Calculations on the Li_{Ga}–Liᵢ center in gallium nitride (defect charge -1, Cs point symmetry) with PBEsol at r²SCAN's lattice (remark: further local modes may be missing) yield a bond length Li-N (the 2nd shortest at the defect) of 1.900 Å and a bond length Li-N (the shortest at the defect) of 1.850 Å.